First-principles data

Formula & Symmetry & experiment & Functional & Calculated energy gap [eV] \\
\hline
Si6 Ti2 W1 & C222 & - & PBEsol+SOC & 0.0 \\
luzonite Al$_{0.25}$Ga$_{0.75}$As & - & Al0.25Ga0.75As (alloy, F-43m): band gap 1.81 eV (film, 300 K, direct, reflectivity) & HSE06 & 1.7 \\